Computed values

Calculations on an O atom (bonded to S; accepting an H bond from O) of intact adsorbed SOCl2 on HfO2(-111) (monoclinic, hydroxylated, 2.3 terminal OH nm⁻² + 2.3 bridging OH nm⁻²) (areal coverage of 0.76 per square nanometer) with r2SCAN ΔSCF on r2SCAN+rVV10 geometries (remark: not checked against measurements; partly dissociated, with a bond stretched by over 18%; at best metastable, as a reacted form is lower) yield a core-level O 1s binding-energy shift (relative to O bonded to S in gaseous SOCl2) of -2.39 eV, an initial-state part of the O 1s shift (relative to O bonded to S in gaseous SOCl2) of -1.03 eV and a final-state (screening) part of the O 1s shift (relative to O bonded to S in gaseous SOCl2) of -1.36 eV.
Calculations on one H2O molecule in amorphous CaMgSi2O6 network with r2SCAN+rVV10 (remark: not checked against measurements; a learned potential made the glass; for the intact gas, which may also react with the glass; in some cells the gas reacts beyond the saddle, or a lower path may be missing, or one of the path's saddles is unconfirmed, so the barrier may be too low) yield a barrier to permeation (highest point of the easiest path through the glass, relative to the free gas, median over 5 cells) of 0.29 eV, a barrier to permeation with zero-point energy (highest point of the easiest path through the glass, relative to the free gas, median over 5 cells) of 0.42 eV, a barrier to diffusion (highest point of the easiest path through the glass, relative to the lowest site, median over 5 cells) of 1.71 eV and a barrier to diffusion with zero-point energy (highest point of the easiest path through the glass, relative to the lowest site, median over 5 cells) of 1.73 eV.
With r2SCAN+rVV10, we obtain for hexafluorobutadiene adsorbed on bare β-Si3N4(0001) (coverage 0.67 per nm², intact) (remark: not checked against measurements; the surface is metastable, as it has a lower form; at best metastable, as a reacted form is lower in r2SCAN+rVV10) an adsorption energy (negative if bound) of -3.08 eV.
Calculations on a C atom (bonded to H, 2 C and Mg; C-C 1.42 Å, C-Mg 2.33 Å; one of 5 alike) of intact adsorbed MgCp2 on bare Ge(100) in the p(2×2) buckled-dimer reconstruction (areal coverage of 0.78 per square nanometer) with r2SCAN ΔSCF on r2SCAN+rVV10 geometries (remark: its lab check passed, but had no case like this; partly dissociated, with a bond stretched by over 18%) yield a core-level C 1s binding energy (from the vacuum level of the adsorbate-free surface, calibrated to one measured line) of 289.24 eV.
With HSE, we obtain for Fe on Ga's site in beta-Ga2O3 in C2/m (charge -1, spin 2, on the Ga site with 6 O at a mean 2.00 Å, about Cs symmetry, nucleus: Ga with 6 O at 1.89 to 2.11 Å, 3.04 Å from the atom with the most spin, mean of 2 alike) (remark: rough, as it's sensitive to the k-mesh; the isotropic part lacks core polarization) a principal ⁶⁹Ga hyperfine value (smallest in size) of -6.71 MHz, a principal ⁶⁹Ga hyperfine value (middle in size) of -8.35 MHz and a principal ⁶⁹Ga hyperfine value (largest in size) of -8.53 MHz.
Calculations on amorphous SrTiO3 with one added Ni atom (+1 charge state, Fermi level at the middle of the gap, averaged over supercells using the most stable site in each) with r2SCAN+rVV10 on r2SCAN geometries (remark: not checked against measurements; a learned potential made the glass) yield a solution energy (against bulk Ni) of 0.47 eV and a solution energy (against a free Ni atom) of -4.37 eV.
Calculations on SiCl4 on the Si-terminated RhSi(011) surface (MnP type, axes b < a < c) with a precoverage of 20.2 Rh per nm² (supercell area of 1.58 nm²) with r2SCAN+rVV10//rev-vdW-DF2 (remark: the same calculation in rev-vdW-DF2 missed its lab check on clean surfaces) yield an adsorption energy (negative if bound) of -1.08 eV.
Calculations on an O atom (of a hydroxyl; neighbours Ga at 1.85 Å (which has 4 O), In at 2.22 Å (6 O); H at 0.969 Å; 0.97 Å from the defect) at interstitial H (charge +1; as a hydroxyl; nearest metals Ga at 2.5 Å, In at 2.7 Å, Ga at 2.8 Å, In at 3.1 Å and Ga at 3.2 Å) in amorphous indium gallium zinc oxide with an atomic ratio of In:Ga:Zn = 1:4:1 (broadening = 1 eV, energy calibrated to expt. ZnO peak) with r2SCAN with a full core hole (remark: such values missed their lab check; a learned potential made the glass) yield an onset of the O K-edge absorption (where the cross-section reaches 0.25 Mb) of 533.96 eV, a centroid of the O K-edge absorption (over 528 to 548 eV) of 539.44 eV, a peak energy of the O K-edge absorption (1st of 2 peaks) of 536.2 eV and a peak energy of the O K-edge absorption (2nd of 2 peaks) of 538.1 eV.
With PBEsol on r2SCAN geometries, we obtain for Mo in solid solution in TiSi in Pnma (chemical-potential range limited by precipitation of the pure elements or by vacancies forming spontaneously, without other compounds as competing phases) (remark: not checked against measurements) an equilibrium activation energy of diffusion as an interstitial, from its most stable site (Ti-rich) of 5.05 eV and an equilibrium activation energy of diffusion as an interstitial, from its most stable site (Si-rich) of 6.76 eV.
With LAK with a full core hole on r2SCAN geometries, we obtain for an O atom (neighbours In at 2.02 Å (which has 4 O), In at 2.12 Å (6 O), In at 2.18 Å (6 O)) in amorphous In-Zn oxide (In:Zn = 5:1) (defect-free, quenched sample 1, 1 eV broadening, energy scale calibrated to ZnO's measured peak) (remark: such values missed their lab check; a learned potential made the glass) an onset of the O K-edge absorption (where the cross-section reaches 0.25 Mb) of 531.05 eV, a centroid of the O K-edge absorption (over 528 to 548 eV) of 538.23 eV, a peak energy of the O K-edge absorption (1st of 2 peaks) of 532.8 eV and a peak energy of the O K-edge absorption (2nd of 2 peaks) of 538.1 eV.
Calculations on IrF6 adsorbed on Al/Ir-terminated IrAl(110) precovered with 2.9 CH3CH(CH2)CH3 per nm² (1.02 nm² cell) with optB88-vdW//rev-vdW-DF2 (remark: the same calculation in rev-vdW-DF2 missed its lab check on clean surfaces) yield an adsorption energy (negative if bound) of -5.71 eV.
With r2SCAN+rVV10, we obtain for the band of the umbrella of CH3 bonded to N (mixed with the antisymmetric deformation of CH3 bonded to N; 6 modes per cell) at the reacting site after the step Zr-O-H* + Hf(NMe2)4 → Zr-O-Hf(NMe2)3* + HNMe2 (earlier: ZrCl4 binds at O-H and loses Cl as HCl, then H2O replaces the grafted group's Cl with OH, releasing HCl (three times)) on low-cristobalite SiO2(101) (single-silanol coverage: 4.9 nm⁻²) (1.6 nm² surface cell) (remark: not checked against measurements; the product may have lower forms) an infrared intensity (per cell, field normal to the surface) of 4.2 km/mol.
Calculations on the Ga–vacancy complex (Ga_Al–V_O) in alpha-Al2O3 in R-3c (charge +1, spin 1/2, about C1 symmetry, nucleus: Al with 5 O at 1.83 to 1.94 Å, 3.3 Å from the atom with the most spin) with r2SCAN on HSE06 geometries (remark: this charge is never the stable one) yield a quadrupole coupling eQVzz/h of ²⁷Al of 7.86 MHz and a net spin on the atom (in its Voronoi cell) of 0.145 electrons.
Calculations on an O vacancy with added H near the interface of amorphous ZrO2 on amorphous Al2O3 (1.8 Å into the amorphous ZrO2 from interface 1) with r²SCAN (remark: one site in one model; a lower structure may be missing; the passivant doesn't stay bonded at the defect; its depth differs with its charge; not checked against measurements) yield a binding energy (positive if bound) relative to interstitial H 5.8 Å into the amorphous ZrO2 (Fermi level at the VBM of amorphous ZrO2) of -1.05 eV and a binding energy (positive if bound) relative to interstitial H 5.8 Å into the amorphous ZrO2 (Fermi level at mid-gap of amorphous ZrO2) of -1.05 eV.
With r²SCAN, we obtain for B on Al's site next to interstitial N in wurtzite AlN in P63mc (charge +2, Cs symmetry, local vibrational mode: the 5th highest of 5, in a phonon gap) a share of the mode's kinetic energy (on an N 1.42 Å from the defect's N, the lower in share of 2 such) of 0.02.
With GGA-PBEsol, we obtain for the A step (close-packed, with a square microfacet) on the (111) surface of Ni in Fm-3m (unreconstructed, one layer high, from the vicinal (335) surface with terraces 7.8 Å wide, mean over the Ni atoms with 9 neighbours within 2.94 Å) an outward displacement from the bulk site (normal to the vicinal surface) of -0.03 Å, a mean change in its bond lengths from the bulk of -0.8 %, a centre of its occupied d states (relative to the Fermi level) of -1.85 eV and an atomic magnetic moment of 0.69 μB.
Calculations on N2H4* → 2 NH2* on Cp-precovered Ir(211) (1.6 Cp/nm²) (supercell area of 1.82 nm²) with RPBE//rev-vdW-DF2 (remark: not checked against measurements) yield a reaction energy (each species adsorbed separately) of -2.51 eV.
Calculations on the aqueous cleavage of the Ga-O bond of Ga(OH)2(H2O)-OZn(OH)(H2O)2 (a cluster model of an oxide of In, Ga, Zn or Sn, such as IGZO or ITO) by HF with H3O⁺ (3 additional explicit water molecules, 1 M preassociated etchant, incoming ligand binds to the metal first) with ωB97M-V/SMD//B3LYP-D4 (remark: this method missed its lab check; a structure keeps a stray imaginary mode; includes the metal's uptake of water; the metal may hold too few waters; forms with a further bridge, which can be much lower, were left out) yield a Gibbs energy of the product complex relative to the separated reactants (25 °C) of -99.0 kJ/mol.
Calculations on the gas-phase protolysis WO(CH3O)2F2 + CH3OH → WO(CH3O)3F + HF with ωB97X-D3(BJ) yield a W-O distance (new bond in the first product) of 1.86 Å, a W-O Mayer bond order (new bond in the first product) of 1.12, a Hirshfeld charge on the W in the first product of 0.90 e, a H-F distance (new bond in the second product) of 0.93 Å and a H-F Mayer bond order (new bond in the second product) of 0.97.
Calculations on a Zn atom (neighbours O at 1.89, 1.95 and 2.23 Å; nearest metal Zn at 2.74 Å; 4.93 Å from the defect) at an O vacancy holding one H (charge 0; as H on metal; the missing O was bonded to 1 In and 3 Zn; nearest metals Zn at 1.8 Å, Zn at 1.9 Å, In at 2.1 Å, Zn at 2.3 Å and Zn at 3.4 Å) in amorphous InGaZnO4 with a low mass density of 4.75 g cm⁻³ with LAK on r2SCAN geometries (remark: a learned potential made the glass; this form is never the stable one in HSE06) yield a net s spin on the atom (in its PAW sphere) of 0.037 electrons, a net p spin on the atom (in its PAW sphere) of 0.040 electrons and a net d spin on the atom (in its PAW sphere) of 0.018 electrons.
Calculations on Si3Ge:Tl (P-4m2, [Tl] = 7.5×10²⁰ cm⁻³, 2.08% of Si sites) (ordered (non-random) alloy, ordered array of neutral dopants, site adjacent to 2 Si and 2 Ge atoms, undoped-host r2SCAN cell, site point group C2v, SOC off) with r²SCAN (remark: not checked against measurements; another form is close in energy, and other methods may prefer it) yield a Fermi level below the valence band edge of 0.224 eV and a Fermi level below the conduction band edge of 0.642 eV.
Calculations on Pt on Ti's site in rutile TiO2 in P42/mnm (net spin 0 μB at charge 0 and 1 μB at charge -1) with DD-r2SCAN (remark: depends on the cell's size) yield a mass-weighted displacement ΔQ between the charge states (0/-1) of 1.78 amu^½ Å and a largest displacement of an atom between the charge states (0/-1) of 0.09 Å.
With r2SCAN on HSE06 geometries, we obtain for the B–Cl complex (B_C–Cl_C) in 4H-SiC (4H polytype, charge +1, spin 1/2, on the hexagonal site of C and the quasi-cubic site of C, about Cs symmetry, nucleus: Cl with 4 Si at 2.24 to 2.49 Å, part of the defect, 2.49 Å from the atom with the most spin) a quadrupole coupling eQVzz/h of ³⁵Cl of 11.6 MHz and a net spin on the atom (in its Voronoi cell) of 0.015 electrons.
With RPBE on rescaled r2SCAN geometries, we obtain for a free-standing 1.16 nm diameter [2-1-10] nanowire of Cu2Al3 in P-3m1 (30 atoms per repeat, as Al18Cu12, 300 K, current along the wire) (remark: not checked against measurements; functionals differ widely on its moments) a ballistic conductance of 7.90 G₀, a ballistic conductance per cross-sectional area of 0.555 ×10¹⁵ S/m², a ratio to the bulk's ballistic conductance per area of 0.912 and a ratio to the bulk's conductivity (at the same constant relaxation time) of 0.607.